First-principles data

compound; space group; case; functional; remark; result
TiSiO4; F-43m; biaxial ε∥ = -0.75%, (001) plane; PBE; -; "strain energy per atom 0.697 meV atom⁻¹; mean in-plane stress (negative in compression) -0.636 GPa"
Sb2Te3; R-3m; -1% biaxial strain in the (0001) plane; r2SCAN+D3(BJ); -; "strain energy per atom 1.620 meV atom⁻¹; mean in-plane stress (negative in compression) -0.787 GPa"
CuYOS; Pmm2; biaxial ε∥ = +0.8%, (001) plane; PBEsol; -; strain energy per atom 0.991 meV atom⁻¹
PtTiZr2Si4; Pm; biaxial ε∥ = -3%, (001) plane; PBEsol; -; "strain energy per atom 15.98 meV atom⁻¹; mean in-plane stress (negative in compression) -5.688 GPa"
BiSbTe3; -; 2D form, -1.5% in-plane uniaxial strain perpendicular to the shortest lattice vector; CHGNet 0.3.0 (machine-learned potential); -; "strain energy per atom 0.333 meV atom⁻¹; uniaxial stress (tension positive) -0.223 N/m"
Mo5W3; C2; biaxial ε∥ = +2.4%, (001) plane; r2SCAN; doubtful; strain energy per atom 25.39 meV atom⁻¹
Ga2PAs; Cm; -0.8% uniaxial strain along [001]; MACE-MPA-0 (machine-learned potential); -; "strain energy per atom 0.412 meV atom⁻¹; stress along the uniaxial loading direction (positive for tension) -0.735 GPa"
fcc Co; -; +1% axial strain in the [111] direction; SevenNet-l3i5 (machine-learned potential); -; "strain energy per atom 0.873 meV atom⁻¹; stress along the uniaxial loading direction (positive for tension) 2.593 GPa"
AuRbO2; Cmcm; (001) biaxial strain, ε∥ = +2.4%, ε⊥ = 0; revPBE; -; "strain energy per atom 4.224 meV atom⁻¹; mean in-plane stress (negative in compression) 1.066 GPa"
14H-SiC; -; under uniaxial strain of +1.6% in the [1-100] direction, other dimensions fixed; r2SCAN; -; "strain energy per atom 4.164 meV atom⁻¹; stress along the uniaxial loading direction (positive for tension) 8.103 GPa"
cristobalite-type BAsO4; -; biaxial ε∥ = +3%, (001) plane; PET-OMat-S (machine-learned potential); -; "strain energy per atom 4.571 meV atom⁻¹; mean in-plane stress (negative in compression) 2.027 GPa"
HfTiO4; P21/m; -2.4% biaxial strain in the (010) plane; PBE; -; "strain energy per atom 11.24 meV atom⁻¹; mean in-plane stress (negative in compression) -6.133 GPa"
Pb3STe2; I4/mmm; biaxial ε∥ = -0.8%, (001) plane; PET-OMat-S (machine-learned potential); -; "strain energy per atom 1.417 meV atom⁻¹; mean in-plane stress (negative in compression) -0.883 GPa"
Pb2OFCl; Cmme; (001) biaxial strain, ε∥ = +2.4%, ε⊥ = 0; MACE-MPA-0 (machine-learned potential); -; "strain energy per atom 5.261 meV atom⁻¹; mean in-plane stress (negative in compression) 1.476 GPa"
Al2O3; R-3; biaxial ε∥ = -3%, (0001) plane; PBE; -; "strain energy per atom 30.23 meV atom⁻¹; mean in-plane stress (negative in compression) -17.99 GPa"
SiGe; Imm2; +0.8% axial strain in the [100] direction; Tersoff (force field); -; "strain energy per atom 0.612 meV atom⁻¹; stress along the uniaxial loading direction (positive for tension) 1.154 GPa"
Zn3HgS2Te2; P3m1; biaxial ε∥ = -0.5%, (0001) plane; PET-OMAD-S (machine-learned potential); -; "strain energy per atom 0.359 meV atom⁻¹; mean in-plane stress (negative in compression) -0.462 GPa"
BaSrTi2O6; Fm-3m; +1.2% biaxial strain in the (001) plane; MACE-MPA-0 (machine-learned potential); -; "strain energy per atom 3.591 meV atom⁻¹; mean in-plane stress (negative in compression) 3.686 GPa"
Ge3SiO8; C2; biaxial ε∥ = +1%, (001) plane; PET-MAD-S 1.6 (machine-learned potential); -; "strain energy per atom 0.434 meV atom⁻¹; mean in-plane stress (negative in compression) 0.484 GPa"
NiCo2Fe3; Cmmm; +1.5% axial strain in the [100] direction; EAM (force field); doubtful: it relaxed to a cell whose proportions differ from the given one's by over 8%; "strain energy per atom 1.144 meV atom⁻¹; stress along the uniaxial loading direction (positive for tension) 2.206 GPa"
MnZnO2; Pmc21; -3% biaxial strain in the (001) plane, other dimensions held; rigid-ion Morse (force field); -; "strain energy per atom 20.56 meV atom⁻¹; mean in-plane stress (negative in compression) -9.257 GPa"
LiPbTiH6; F-43m; +1% biaxial strain in the (001) plane; PET-OMat-S (machine-learned potential); -; "strain energy per atom 0.524 meV atom⁻¹; mean in-plane stress (negative in compression) 0.708 GPa"
AlB2-type ScB2; -; -1% axial strain in the [11-20] direction; SevenNet-l3i5 (machine-learned potential); -; "strain energy per atom 1.099 meV atom⁻¹; stress along the uniaxial loading direction (positive for tension) -3.516 GPa"
MoSeTe; P-6m2; biaxial ε∥ = -1%, (0001) plane; LDA; -; "strain energy per atom 3.044 meV atom⁻¹; mean in-plane stress (negative in compression) -2.102 GPa"